With DFT (PBEsol), we obtain for the band of the antisymmetric W-F stretch of F bonded to W (the higher in wavenumber of 2 such; one mode per cell) at the reacting site before the step O-WF5* + H2O → O-WF4(OH)* + HF (earlier: WF6 binds at O-H and loses F as HF) on amorphous InGaZnO4 with 6.9 OH per nm² (1.2 nm² cell) (remark: not checked against measurements; one small patch, and a learned potential made the glass; less sure, as it couples to atoms that were held) a per-cell infrared absorption intensity for light polarized normal to the surface of 1.3 km/mol.
Calculations on rhodium replacing one molybdenum atom 1.7 Å beneath the silicon-terminated (10-11) face of hexagonal MoSi2 with BEEF-vdW on rescaled rev-vdW-DF2 geometries (remark: the same calculation in rev-vdW-DF2 missed its lab check on pure metals) yield a formation energy of substitutional Rh on the Mo site (referenced to the elemental solids) of -0.08 eV and a solute segregation energy (zero at the corresponding site 4.6 Å deep, negative where this site is more stable) of -0.48 eV.
Calculations on an ordered monolayer of the phosphonic acid C18H39O3P (R-PO(OH)2 → RPO3* + H2, R = octadecyl) on Pt(111) (clean surface) (1-molecule cell, 3.75 molecules/nm²) with rev-vdW-DF2 (remark: this kind of calculation missed its lab check; such changes were mostly too negative) yield a work function shift relative to the uncoated surface of -1.43 eV.
With HSE06 hybrid DFT, we obtain for an Al vacancy near the interface of SiO2 on the polar faces of Al0.25Ga0.75N (0.6 Å into the Al0.25Ga0.75N from interface 1, the metal face, (0001), of Al0.25Ga0.75N against SiO2, at a site bonded to 3 N + 1 O) (remark: one site in one model) a total spin magnetisation in charge state -3 of 0.00 μ_B and a min. N-O distance across vacancy (charge state -3) of 2.90 angstrom.
Calculations on an extra O atom in amorphous TiB2 (mean over cells, without zero-point energy) with PBEsol on rescaled r2SCAN geometries (remark: not checked against measurements; the glass itself settled at a saddle, which makes this unsure; an unconverged hop may be higher; a lower path may have been missed; for H in metallic glasses such barriers are mostly above the measured ones; a learned potential made the glass) yield a permeation activation energy E_P per atom relative to O2 gas in its triplet state of -0.29 eV.
Calculations on the Ti-N bond-breaking reaction in wet etching of an oxidized titanium nitride surface (modeled as the cluster TiF3-NHTi(OH)3) by aqueous HF2⁻ (3 additional explicit water molecules, 1 M etchant, pathway in which the metal first binds the incoming group) with ωB97M-V/SMD//B3LYP-D4 (remark: this method missed its lab check; includes the metal's uptake of water; the metal may hold too few waters; forms with a further bridge, which can be much lower, were left out) yield an electronic energy of the entrance-channel complex relative to the separated-reactant asymptote of -167.1 kJ/mol, an E_elec rel. to isolated reactants (TS1, Ti-F formation/H transfer) of -151.2 kJ/mol, a ΔE_el of the intermediate vs. separated reactants (scissile bond intact, new non-aqua ligand on the metal) of -211.9 kJ/mol, an electronic energy of the titanium–nitrogen bond cleavage transition state (TS2) referenced to the infinitely separated reactants of -158.3 kJ/mol and a ΔE_elec of the product complex vs. separated reactants of -299.8 kJ/mol.
Calculations on atomic hydrogen adsorbed on the (111) surface of cobalt (Co) (Fm-3m) (non-reconstructed (332) vicinal, 11.3 Å terraces separated by close-packed type-B steps with triangular microfacets, H occupying fcc step sites 7.3 Å apart along the step, each binding 2 Co on the step edge and 1 in the terrace) with DFT (PBEsol) (remark: converged only to about 0.04 eV) yield a work function minus that of the bare surface of 0.05 eV.
Calculations on the band of the bend of OH bonded to two Hf (the highest in wavenumber of 4 such; 2 modes per cell) at the reacting site after the step O-H* + O-HfCl3* → (O)2HfCl2* + HCl (earlier: HfCl4 binds at O-H and loses Cl as HCl; one surface proton had also moved) on hydroxylated m-HfO2(001) (7.6 μ-OH per nm²) (simulation cell of 1.1 nm²) with r2SCAN+rVV10 (remark: not checked against measurements; the product may have lower forms) yield a per-cell infrared absorption intensity for light polarized normal to the surface of 0.3 km/mol.
Calculations on a Br_O center in monoclinic gallium(III) oxide (O site, CN = 3 (Ga), d_avg = 1.91 Å, M = 0 μB (q = +3), 1 μB (q = +2)) with HSE06 hybrid DFT (remark: one charge is never the lowest (negative U); such values missed their lab check) yield an effective phonon frequency ħΩ for charge state +3 in the +3/+2 configuration coordinate diagram of 42 meV, an energy released on relaxing charge state +2 from the equilibrium geometry of charge state +3 to its own of 2.65 eV, a HR factor, q = +2, starting at the q = +3 geometry of 110, an effective phonon frequency ħΩ for charge state +2 in the +3/+2 configuration coordinate diagram of 23 meV and a free-to-bound emission linewidth at 0 K (electron capture in charge state +3) of 0.67 eV.
Calculations on a ferroelectric Pca2_1 ZrO2(001) film sandwiched between Ti-terminated TiN(111) electrodes under short-circuit conditions (8 cation planes thick, rock-salt TiN strained to fit the film, abrupt single-domain model, polarization counted from cubic fluorite, with 1/2 O removed for each outermost cation at its top interface, at the bottom electrode) with TASK on r2SCAN+rVV10 geometries (remark: the same calculation in r2SCAN+rVV10 missed its lab check; a band edge is near the Fermi level in r2SCAN+rVV10, so carriers may spill into the film; electrons in the film probably pin an interface's barrier; includes any change in the interface's bonding) yield a change in electron barrier height on polarisation reversal (pointing away from the electrode minus towards it) of 0.35 eV.
With HSE06 (partly with r2SCAN force constants) + T-matrix and Boltzmann transport, we obtain for Rh on Si's site in zinc-blende GeSi (F-43m) (ordered model, neutral, 1 unpaired electron, 1e20 defects/cm³, 300 K, relaxation-time approximation) (remark: the same calculation in r2SCAN missed its lab check; leaves out scattering by the defect's spin or reorientation; rough, as its electronic state depends on the k-points; the real, disordered material conducts heat much less well) a phonon frequency f_50 at 50% of the accumulated κ_ph of 3.1 THz and a phonon MFP Λ at κ_cum/κ_L = 50% of 58 nm.
Calculations on a Si dangling bond (backed by two O and one Si) near the interface of SiO2 on Si(110) (1.4 Å into the amorphous SiO2 from interface 1, total charge 0, reaction: among the atoms of Si• + H2S, a step that breaks S-H and forms Si-H) with r2SCAN+rVV10 (remark: one path at one site in one model; a more direct path may be much lower; the reactants have a lower arrangement; not checked against measurements) yield an activation barrier in the forward direction of 0.18 eV.